wurtzite H4NF, substitutional carbon on the nitrogen site (CN), 1/6 substitution; LDA (remark: doubtful); substitution energy: 5.35 eV